Calculated properties

## Fe₉Mo₂Sc (R3̄m, No. 166)
DFT (r2SCAN) results
Sc-site Vzz: 2.97 ×10²¹ V/m²
scandium electric field gradient (EFG) asymmetry parameter: 0.00
abs(CQ) for Sc: 15.8 MHz
highest nuclear quadrupole resonance frequency of scandium: 3.39 MHz
Mo-site Vzz: 4.20 ×10²¹ V/m²
molybdenum electric field gradient (EFG) asymmetry parameter: 0.00

## Al₈Fe₄Np (I4/mmm, No. 139)
DFT (r2SCAN) results
Fe-site Vzz: -3.45 ×10²¹ V/m²
iron electric field gradient (EFG) asymmetry parameter: 0.20

## Al₄Co₃Fe (P4/mmm, No. 123)
DFT (r2SCAN) results
Fe-site Vzz: -4.20 ×10²¹ V/m²
iron electric field gradient (EFG) asymmetry parameter: 0.00

## TiAg₂SiO₅ (P4/nmm, No. 129)
DFT (r2SCAN) results
Si-site Vzz: 0.96 ×10²¹ V/m²
silicon electric field gradient (EFG) asymmetry parameter: 0.00

## K6Na2MnW6O24·12H2O (R-3m)
r²SCAN+U results
W-site Vzz: -14.3 ×10²¹ V/m²
tungsten electric field gradient (EFG) asymmetry parameter: 0.30

## WCaO₄ (P2/c, No. 13)
DFT (r2SCAN) results
Ca-site Vzz: 2.28 ×10²¹ V/m²
calcium electric field gradient (EFG) asymmetry parameter: 0.77
abs(CQ) for Ca: 2.25 MHz
highest nuclear quadrupole resonance frequency of calcium: 0.451 MHz
W-site Vzz: -25.4 ×10²¹ V/m²
tungsten electric field gradient (EFG) asymmetry parameter: 0.22

## Sr₂NiSe₃O₉ (P1̄, No. 2)
r²SCAN+U results
Ni-site Vzz: 2.42 ×10²¹ V/m²
nickel electric field gradient (EFG) asymmetry parameter: 0.61
abs(CQ) for Ni: 9.48 MHz
highest nuclear quadrupole resonance frequency of nickel: 5.03 MHz

## MnRb₃F₇ (P4/mbm, No. 127)
r²SCAN+U results
Mn-site Vzz: 0.44 ×10²¹ V/m²
manganese electric field gradient (EFG) asymmetry parameter: 0.77
abs(CQ) for Mn: 3.48 MHz
highest nuclear quadrupole resonance frequency of manganese: 0.955 MHz

## NiAg₂SrF₆ (P2₁/c, No. 14)
r²SCAN+U results
Ni-site Vzz: -1.24 ×10²¹ V/m²
nickel electric field gradient (EFG) asymmetry parameter: 0.76
abs(CQ) for Ni: 4.85 MHz
highest nuclear quadrupole resonance frequency of nickel: 2.65 MHz

## Ni3Zn2In (P4/mmm)
DFT (r2SCAN) results
Zn-site Vzz: 0.47 ×10²¹ V/m²
zinc electric field gradient (EFG) asymmetry parameter: 0.00
abs(CQ) for Zn: 1.39 MHz
highest nuclear quadrupole resonance frequency of zinc: 0.416 MHz
In-site Vzz: -4.44 ×10²¹ V/m²
indium electric field gradient (EFG) asymmetry parameter: 0.00

## Cr3Si-type SnMo₃
DFT (r2SCAN) results
Mo-site Vzz: 1.22 ×10²¹ V/m²
molybdenum electric field gradient (EFG) asymmetry parameter: 0.00
abs(CQ) for Mo: 0.650 MHz
highest nuclear quadrupole resonance frequency of molybdenum: 0.195 MHz
Sn-site Vzz: 0.00 ×10²¹ V/m²

## SnHgCu₂TeS₃ (Cm, No. 8)
DFT (r2SCAN) results
Te-site Vzz: 38.1 ×10²¹ V/m²
tellurium electric field gradient (EFG) asymmetry parameter: 0.94

## Mn₂ScGeC (Cmcm, No. 63)
DFT (r2SCAN) results
Sc-site Vzz: 4.42 ×10²¹ V/m²
scandium electric field gradient (EFG) asymmetry parameter: 0.22
abs(CQ) for Sc: 23.5 MHz
highest nuclear quadrupole resonance frequency of scandium: 5.02 MHz
Mn-site Vzz: -6.32 ×10²¹ V/m²
manganese electric field gradient (EFG) asymmetry parameter: 0.91

## CuPdLa₂Si₂ (P6̄m2, No. 187)
DFT (r2SCAN) results
La-site Vzz: -6.37 ×10²¹ V/m²
lanthanum electric field gradient (EFG) asymmetry parameter: 0.00
abs(CQ) for La: 31.7 MHz
highest nuclear quadrupole resonance frequency of lanthanum: 6.80 MHz
Pd-site Vzz: 13.5 ×10²¹ V/m²
palladium electric field gradient (EFG) asymmetry parameter: 0.00

## Ga₃V₂Ta₄C₃ (C2/c, No. 15)
DFT (r2SCAN) results
V-site Vzz: 0.58 ×10²¹ V/m²
vanadium electric field gradient (EFG) asymmetry parameter: 0.87
abs(CQ) for V: 0.728 MHz
highest nuclear quadrupole resonance frequency of vanadium: 0.143 MHz

## LiPaGeS4 (Imma)
DFT (r2SCAN) results
Ge-site Vzz: 2.06 ×10²¹ V/m²
germanium electric field gradient (EFG) asymmetry parameter: 0.57
abs(CQ) for Ge: 9.78 MHz
highest nuclear quadrupole resonance frequency of germanium: 1.59 MHz